DFT results

When Ga₂AlAs₃ (space group I-4m2) (+1% equibiaxial strain in (001)) is calculated with PBEsol+D3(BJ), the atomic volume is 23 Å³ per atom.

We ran GW (G0W0 from PBE) on InAlPSb (space group Pmm2) (+2.4% uniaxial strain along [001]) and found that its theoretical energy gap is 0.6 eV.

We ran r²SCAN on ordered Ba₀.₅Ca₀.₅F₂ (space group P4/mmm) (+3% equibiaxial strain in (001)) and found that its energy relative to the unstrained structure is 9.690 meV atom⁻¹ and its ⟨σ_∥⟩ (tension positive) is 3.441 GPa.

We ran HSE06 on monoclinic NaOH (space group P2₁/m) (ε = +3% along [010], all other strain components zero) and found that its theoretical energy gap is 4.7 eV.

We ran PBEsol on MgZn2O3 (space group Cm) (Cm order with 44% unlike pairs) and found that its ρ is 4.747 g/cm³, its mean NN distance is 1.969 Å, its a is 11.77 Å, its b lattice parameter is 3.258 Å, its length of lattice vector c is 7.639 Å and its cell angle beta (conventional cell) is 104.1 °.

When Ga2AsBi (space group P3m1) (-1% uniaxial strain along [1-100]) is calculated with PBE, the atomic volume is 28 Å³ per atom.

We ran SevenNet-0 (machine-learned potential) on Hf₄NbC₅ (space group R-3m) (remark: without LO-TO splitting) and found that its highest phonon wavenumber at q = 0 (without LO–TO splitting) is 650 cm^-1.

We ran r²SCAN on AlP₂N₃ (space group C2/m) and found that its electronic DOS in a window of about ±0.4 eV centered on the Fermi energy is 0.139 states/eV per atom.

We ran PBE on ordered Hg₀.₇₅Cd₀.₂₅S₀.₅Te₀.₅ (space group P4/mmm) and found that its electronic DOS in a window of about ±0.2 eV centered on the Fermi energy is 0.508 states/eV per atom.

We ran PBE on ordered Sn₀.₅Ge₂.₅N₄ (space group R-3m) (ε_[1-100] = +1%, uniaxial) and found that its mean transverse normal strain is -0.200 %.

When ordered InP₀.₇₅As₀.₂₅ (space group Cm) (-0.5% equibiaxial strain in (010)) is calculated with PBEsol, the a is 13.84 Å, the b lattice parameter is 4.211 Å, the length of lattice vector c is 7.224 Å, the ρ is 5.024 g/cm³, the mean NN distance is 2.547 Å and the shortest In–neighbor distance in the first coordination shell is 2.530 Å.

When BaGa₂B₂ (space group I4/mmm) is calculated with PBE, the electronic DOS in a window of about ±0.2 eV centered on the Fermi energy is 0.458 states/eV per atom, the direction-averaged Drude plasma frequency is 4.415 eV, the free-carrier plasma energy in the ab plane is 4.847 eV, the unscreened plasma frequency along c is 3.388 eV, the ρ × λ (directional average) is 15.39 10⁻¹⁶ Ω m² and the product of resistivity and electron mean free path in the ab plane is 12.96 10⁻¹⁶ Ω m².

When CsRbFCl (space group P4/mmm) is calculated with PBEsol, the atomic volume is 33 Å³ per atom.

When ZrSn₄S₁₀ (space group P-3m1) (-1.6% equibiaxial strain in (0001)) is calculated with PBE+D3(BJ), the energy relative to the unstrained structure is 5.748 meV atom⁻¹ and the ⟨σ_∥⟩ (tension positive) is -2.586 GPa.

We ran PBEsol on TiO₂ (space group P3₁21) and found that its a is 5.714 Å, its length of lattice vector c is 6.278 Å, its ρ is 2.241 g/cm³, its mean NN distance is 1.810 Å and its closest interatomic contact involving titanium is 1.810 Å. Measurements on TiO2 (rutile, P42/mnm) find a density of 4260 kg/m³ (298 K).

When WMoS2Te2 (space group P-6m2) is calculated with PBE+D3(BJ), the lowest optical phonon frequency at Γ (imaginary shown as negative) is 30.16 cm^-1.

We ran optB88-vdW on IrCo (space group R-3m) (-2.4% uniaxial strain along [0001]) and found that its electronic DOS in a window of about ±0.4 eV centered on the Fermi energy is 1.298 states/eV per atom and its maximum local spin moment is 1.304 μ_B.

We ran PBE+D4 on ordered GaP₀.₅Sb₀.₅ (space group P-4m2) (+1% equibiaxial strain in (001)) and found that its energy relative to the unstrained structure is 1.563 meV atom⁻¹ and its ⟨σ_∥⟩ (tension positive) is 0.991 GPa.

When SnSiO4 (space group Cmmm) (-0.75% biaxial strain in the (001) plane) is calculated with PBE (remark: without LO-TO splitting), the highest phonon wavenumber at q = 0 (without LO–TO splitting) is 817 cm^-1.

When AgCrSSe (space group R3m) (P = 1.5 GPa) is calculated with MACE-MPA-0 (machine-learned potential), the atomic volume is 20 Å³ per atom.

We ran PBE+D3(BJ) on TaAs₂ (space group I4/mmm) and found that its lowest optical phonon frequency at Γ (imaginary shown as negative) is 169.0 cm^-1.

We ran PET-OMat-S (machine-learned potential) on WAs₂ (space group C2/m) (-1.6% equibiaxial strain in (010)) and found that its atomic volume is 17 Å³ per atom.

We ran LDA on a nanosheet of MoSSe (+1.6% in-plane uniaxial strain perpendicular to the shortest lattice vector, other dimensions fixed) and found that its theoretical smallest direct gap is 1.667 eV.

We ran PBEsol on ordered Cd₀.₇₅Zn₀.₂₅Te₀.₅Se₀.₅ (space group Amm2) and found that its atomic volume is 30 Å³ per atom.